Calculated properties

1. gas-phase fragmentation pathway [SeCl]⁺ → [Cl]⁺ + Se: ωB97M-V//ωB97X-D3(BJ) (remark: not checked against measurements) dissociation energy at 0 K 6.38 eV
2. the gas-phase dissociation SiH3O⁺ (rearranged) → Si(O)H2 + H⁺, parent molecule: siloxy radical: ωB97M-V//ωB97X-D3(BJ) (remark: not checked against measurements) dissociation energy at 0 K 8.60 eV
3. the gas-phase dissociation AlCl3(AsH3)⁺ (in loosely held pieces) → AlCl2(AsH3) + Cl⁺: ωB97M-V//ωB97X-D3(BJ) (remark: not checked against measurements; DFT may falsely share the charge between the ion's pieces) dissociation energy at 0 K 8.52 eV
4. C₆H₆ elimination from gaseous Mo(C₆H₆)(CO)₃⁺ yielding Mo(CO)₃⁺: ωB97M-V//ωB97X-D3(BJ) (remark: not checked against measurements) dissociation energy at 0 K 3.40 eV
5. the gas-phase dissociation Hguan⁺ → guan + H⁺, parent molecule: N,N'-diisopropyl-N'',N''-dimethylguanidine, guan: the neutral radical of the N,N'-diisopropyl-2-dimethylamidoguanidinato ligand: ωB97M-V//ωB97X-D3(BJ) (remark: not checked against measurements) dissociation energy at 0 K 10.44 eV
6. the gas-phase dissociation GeMe(vinyl)⁻ → Ge(vinyl) + CH3⁻: ωB97M-V//ωB97X-D3(BJ) (remark: not checked against measurements) dissociation energy at 0 K 3.42 eV
7. TaF<sub>2</sub>⁻ formation by gas-phase elimination of atomic F from TaF<sub>3</sub>⁻: ωB97M-V//ωB97X-D3(BJ) (remark: not checked against measurements; a ground state's spin is unsure) dissociation energy at 0 K 5.88 eV
8. loss of NH<sub>2</sub> from gas-phase AsH<sub>2</sub>(NH<sub>2</sub>)⁺ to form AsH<sub>2</sub>⁺: ωB97M-V//ωB97X-D3(BJ) (remark: not checked against measurements) dissociation energy at 0 K 3.34 eV
9. unimolecular dissociation pathway Ge(SiCl<sub>3</sub>)Cl<sub>3</sub>⁻ → SiCl<sub>3</sub>⁻ + GeCl<sub>3</sub> in vacuum: ωB97M-V//ωB97X-D3(BJ) (remark: not checked against measurements) dissociation energy at 0 K 1.75 eV
10. gas-phase dissociation Co(C2Me2)(CO)(NO)⁺ → Co(C2Me2)(CO) + NO⁺, C2Me2: 2-butyne: ωB97M-V//ωB97X-D3(BJ) (remark: not checked against measurements; far from the other functionals; spin-contaminated) dissociation energy at 0 K 4.30 eV
11. gas-phase dissociation HfF2(NMe2)⁺ → HfF2 + NMe2⁺: ωB97M-V//ωB97X-D3(BJ) (remark: not checked against measurements; the spin-orbit correction may lower a closed shell slightly too much; a ground state's spin is unsure; the ion is taken intact, though it has a lower isomer) dissociation energy at 0 K 5.81 eV
12. gas-phase dissociation Rh(acac)3⁺ → Rh(acac)2 + acac⁺ (rearranged), acac: acetylacetonato: ωB97M-V//ωB97X-D3(BJ) (remark: not checked against measurements) dissociation energy at 0 K 3.61 eV
13. unimolecular decomposition of the free PtBr<sub>3</sub> cation to Br + PtBr<sub>2</sub>⁺: ωB97M-V//ωB97X-D3(BJ) (remark: not checked against measurements; a ground state's spin is unsure) dissociation energy at 0 K 1.75 eV
14. fragmentation pathway [WSF<sub>2</sub>]⁺ → WSF + [F]⁺ (gas phase): ωB97M-V//ωB97X-D3(BJ) (remark: not checked against measurements) dissociation energy at 0 K 14.71 eV
15. loss of OAc from gas-phase Ni(OAc)<sub>2</sub>⁺ to form Ni(OAc)⁺: ωB97M-V//ωB97X-D3(BJ) (remark: not checked against measurements) dissociation energy at 0 K 3.09 eV
16. the gas-phase dissociation PdH2⁻ → PdH⁻ + H: ωB97M-V//ωB97X-D3(BJ) (remark: not checked against measurements) dissociation energy at 0 K 2.36 eV
17. loss of NH<sub>3</sub> from gas-phase SiF(NH<sub>3</sub>)⁺ to form SiF⁺: ωB97M-V//ωB97X-D3(BJ) (remark: not checked against measurements) dissociation energy at 0 K 2.12 eV
18. the gas-phase dissociation SnPhCl3⁺ → SnCl3⁺ + Ph: ωB97M-V//ωB97X-D3(BJ) (remark: not checked against measurements) dissociation energy at 0 K 2.51 eV
19. reaction CuI⁺(g) → Cu⁺(g) + I(g): ωB97M-V//ωB97X-D3(BJ) (remark: not checked against measurements; includes a large, rough spin-orbit shift) dissociation energy at 0 K 1.73 eV
20. the gas-phase dissociation CuCl(NH2)⁺ (rearranged) → CuCl + NH2⁺: ωB97M-V//ωB97X-D3(BJ) (remark: not checked against measurements; the double hybrid and the other functionals disagree) dissociation energy at 0 K 4.34 eV
21. CHF<sub>2</sub>CHF⁻(g, loosely bound complex) → C<sub>2</sub>HF<sub>3</sub>(g) + H⁻(g), parent molecule: 1,2,2-trifluoroethyl radical: ωB97M-V//ωB97X-D3(BJ) (remark: not checked against measurements) dissociation energy at 0 K 2.92 eV
22. gas-phase dissociation triaz⁺ → (CH3)2CHNNN⁺ + iPr, parent molecule: the neutral radical of the 1,3-diisopropyltriazenido ligand: ωB97M-V//ωB97X-D3(BJ) (remark: not checked against measurements) dissociation energy at 0 K 3.41 eV
23. gas-phase dissociation SiH3(hfac)⁻ → SiH2(hfac) + H⁻, hfac: hexafluoroacetylacetonato: ωB97M-V//ωB97X-D3(BJ) (remark: not checked against measurements) dissociation energy at 0 K 2.96 eV
24. gas-phase dissociation tmeda⁺ → (CH3)2NCH2CH2N(CH2)CH3 + H⁺, parent molecule: tetramethylethylenediamine: ωB97M-V//ωB97X-D3(BJ) (remark: not checked against measurements) dissociation energy at 0 K 10.11 eV
25. the gas-phase dissociation NbF5(AsH3)⁻ → NbF4(AsH3)⁻ (as loosely held pieces) + F: ωB97M-V//ωB97X-D3(BJ) (remark: not checked against measurements; a ground state's spin is unsure) dissociation energy at 0 K 5.55 eV
26. gas-phase dissociation Co(C2Me2)(CO)(NO)⁺ → Co(C2Me2)(NO)⁺ + CO, C2Me2: 2-butyne: ωB97M-V//ωB97X-D3(BJ) (remark: not checked against measurements; far from the other functionals; spin-contaminated; a ground state's spin is unsure) dissociation energy at 0 K 0.92 eV
27. gas-phase dissociation SeMe(iPr)⁻ (in loosely held pieces) → Se(iPr)⁻ + CH3: ωB97M-V//ωB97X-D3(BJ) (remark: not checked against measurements; the ion is at best metastable) dissociation energy at 0 K 0.25 eV
28. fragmentation pathway [HfOBr<sub>2</sub>]⁺ → HfBr<sub>2</sub> + [O]⁺ (gas phase): ωB97M-V//ωB97X-D3(BJ) (remark: not checked against measurements; spin-contaminated) dissociation energy at 0 K 10.74 eV
29. gas-phase dissociation InMe2(SiMe3)⁺ → InMe(SiMe3)⁺ + CH3: ωB97M-V//ωB97X-D3(BJ) (remark: not checked against measurements) dissociation energy at 0 K 0.78 eV
30. the gas-phase dissociation SnCl3(NEtMe)⁻ → SnCl3⁻ + NEtMe: ωB97M-V//ωB97X-D3(BJ) (remark: not checked against measurements) dissociation energy at 0 K 0.35 eV
31. the gas-phase dissociation TaH3⁻ → TaH2 + H⁻: ωB97M-V//ωB97X-D3(BJ) (remark: not checked against measurements; a ground state's spin is unsure) dissociation energy at 0 K 3.30 eV
32. the gas-phase dissociation SiFBr2I⁻ → SiBr2I⁻ + F: ωB97M-V//ωB97X-D3(BJ) (remark: not checked against measurements) dissociation energy at 0 K 4.40 eV